compound	symmetry	functional	remark	ΔE_mix vs. Fddd NaH2N and Fddd LiH2N [meV/atom]
NaLiH4N2	Fdd2	PET-OMAD-S (machine-learned potential)	doubtful: the cell and its end members may not have kept one structure	14.79